{"compound": "amorphous SiO2 with 1.4 free OH per nm²", "system": "etch step (*O)SiF3 + HF(g) + H2O(g) → *OH + H2O(g) + SiF4(g) (HF breaking the last Si-O back bond, with H2O as the proton's relay; once the site has reacted with 2 HF), at the Si that starts bonded to F at 1.56, F at 1.57, F at 1.58 and O at 1.59 Å, whose 1.59 Å bond breaks, 1.45 nm² cell", "method": "r2SCAN+rVV10", "remark": "one patch of a glass that a learned potential made; one site of one small amorphous model; the saddle covers only a later part of the step; the surface is metastable, as it has a lower form", "vibrational zero-point correction to the saddle-point energy relative to the infinitely separated reactants [eV]": 0.15}